Calculated properties

Crystal & Symmetry & Case & Functional & Remark & m$_e$* [m₀] \\
\hline
C$_{20}$H$_{17}$N$_3$O$_3$ & P1 & 2 GPa & TPSS & doubtful & 4.35 \\
GaAl$_4$As$_4$Sb & Imm2 & (001) biaxial strain, ε$_∥$ = +1.5%, ε$_⊥$ = 0 & r2SCAN meta-GGA & - & 0.14 \\
sulfur (S) & P2$_1$/c & ε$_{biax}$ = -1% in the (010) plane & r²SCAN+D3(BJ) & doubtful: the result may have an error that comes from the set-up or the analysis & 2.03 \\
C9H5N & P-1 & +1.5% biaxial strain in the (001) plane, other dimensions held & r²SCAN+rVV10 & - & 2.14 \\
SiAs2O7 & P63/m & - & GGA-PBEsol & - & 0.54 \\
In$_4$SiO$_8$ & C2/m & 16 GPa & mBJ & - & 0.32 \\
Pb$_7$SnTe$_8$ & Fm$\bar{3}$m & - & GGA-PBEsol & doubtful: the gap is so narrow that the bands may be inverted & 0.11 \\
hexagonal Ge$_2$Bi$_2$Te$_5$ & P$\bar{3}$m1 & ε$_{biax}$ = -2.4% in the (0001) plane & rev-vdW-DF2 & - & 0.14 \\